DFT results

At the DD-PBE0 level, oxygen vacancy in amorphous InGaZnO4 (cooling rate 270 K/ps) (remark: a learned potential made the glass; not checked against measurements) shows a σ(Em,min) over sites, single vacancy hop, q = +2 of 0.32 eV.

At the transition-state theory on optB88-vdW//r2SCAN+rVV10 level, the reaction O-H* + Hf(MeCp)2Me(OMe) → O-Hf(MeCp)2(OMe)* + CH4 (Hf(MeCp)2Me(OMe) = methoxo(methyl)bis(methylcyclopentadienyl)hafnium) on a-SiO2 slab with 4.1 surface OH per nm² (in-plane cell area 1.45 nm², pressure of the gas 10 Pa) (remark: r2SCAN+rVV10 missed its lab check on sticking probabilities; a lower path may exist; one patch of a glass that a learned potential made; the reference surface relaxed to a lower form; the slab has a lower form; with estimated vibrations) shows an activation energy of the reaction from the adsorbed state, from the local Arrhenius slope at 250 °C of 0.71 eV, a log10 of the surface reaction rate constant relative to the adsorbed state, k in s⁻¹, T = 250 °C of 5.5, a log10 of the reverse rate constant in s⁻¹ at 250 °C of -5.6 and a decadic logarithm of the reaction probability per incident molecule at 250 °C of 0.0.

According to HSE06, S-substitutional Cl in freestanding ML 1T-PtS2 (remark: the spin is unsure; such sites, shapes and spins missed their lab check) has a net magnetic moment from spin at q = -1 of 2 Bohr magnetons.

According to PBEsol ΔSCF on r2SCAN+rVV10 geometries, an F atom (in C5HF6O2; bonded to C; one of 6 alike) of reacted hexafluoroacetylacetone (enol) (split into C5HF6O2 (on Zr) and H (on O)) on pristine monoclinic ZrO2(-111) (0.75 nm⁻² coverage) (remark: not checked against measurements; other products may be lower) has a F 1s XPS chemical shift from F in the 1.34 Å F–C bond of gas-phase hexafluoroacetylacetone (Hhfac) of -1.42 eV.